- BaTiF6 (R-3m), (11-20) surface, 3.7 Å film: GGA-PBEsol ionization energy 8.97 eV
- hexagonal Bi1 In1 Mg14 (P-6m2, hexagonal), substitutional Ag on the Mg site (next to 1 Bi, 1 In and 10 Mg), 1 of 42 replaced: SevenNet-l3i5 (machine-learned potential) energy of substitution -0.31 eV
- rhombohedral Ag1 Al4 Cu2 (R-3m, rhombohedral), neutral Cu vacancy, supercell size: 28 atoms, reference: pure elements: GGA-PBEsol formation energy E_f 0.92 eV
- triclinic F10 H1 P1 Pb2 (P-1, triclinic), substitutional Sb on the Pb site, 1 of 4 replaced: DFT-LDA total magnetization of the cell 0.999 μB
- monoclinic Ge1 O5 Sn1 Sr1 (C2/c, monoclinic), substitutional In on the Ge site, 1 of 4 replaced: vdW-DF total magnetization of the cell 1 μB, largest local magnetic moment (spin contribution) 0.273 μB
- Pt3Ni2Al (Cmmm), (010) surface, 17.4 Å film: HSE (remark: doubtful: the cells may be in different spin or electronic states, so their differences needn't come from the stated change) largest local magnetic moment (spin contribution) 1.375 μB
- tetragonal Cu2 Fe4 Ni3 Pt3 (I4/mmm, tetragonal): r²SCAN net magnetic moment μ 1.22 μB per atom
- monoclinic S1 Si1 Te1 (P21/c, monoclinic): r2SCAN+D3(BJ) electron band mass 0.85 m_e
- monoclinic Ba3 Ca1 La2 Nb2 O12 (Pm, monoclinic): GGA-PBEsol (remark: doubtful: the cell and its end members may not have kept one structure) excess enthalpy over a mechanical mixture of C2/m Ba2LaNbO6 and C2/m Ca2LaNbO6 17.11 meV per atom
- Ca3Cu2Zn2Sb4 (P-3m1), Ga substituting for Zn, 1 in 6: r²SCAN energy of substitution 0.77 eV
- monoclinic Ba2 Sn1 Te3 (C2/c, monoclinic), (001) surface, 18.1 Å thin film: PET-OMAD-S (machine-learned potential) surface energy γ 0.30 J m-2
- rhombohedral Bi3 La8 Se1 Te4 (R-3m, rhombohedral), substitutional W on the Bi site, 1 of 6 replaced: rev-vdW-DF2 (remark: doubtful: it includes the strain energy of another functional's geometry) energy of substitution 5.03 eV
- cubic Re1 Te2 (Pa-3, cubic): GGA-PBEsol V/N 22.5 Å³/atom
- orthorhombic Al5 P4 Sb1 (Imm2, orthorhombic): MACE-MPA-0 (machine-learned potential) V/N 22.2 Å³/atom
- PtPd3In4 (R-3m), neutral In vacancy (next to 5 Pd and 3 Pt), 32-atom cell, from the pure elements: GGA-PBEsol (remark: doubtful) formation energy E_f 1.45 eV
- monoclinic Co1 Ni1 Pd1 (C2/m, monoclinic), (001) surface, 10.1 Å thin film: r²SCAN ⟨d_NN⟩ 2.422 Å, height difference between the highest and lowest nuclei in the film 9.137 Å, closest atom–atom distance 2.272 Å